Simulation summary

Within MACE-MPA-0 (machine-learned potential), MgSnTe2 (magnesium tin telluride) in R-3m, rhombohedral is found to have a mean atomic volume of 29.9 A^3/atom.
KNaCa2Cl2Br4 in Amm2 was studied in DFT (r2SCAN), where its length of lattice vector a equals 10.13 Å, its b-axis lattice constant equals 4.211 Å, its c equals 13.75 Å, its crystal density equals 3.016 g/cm³ and its average nearest-neighbor distance equals 2.850 Å.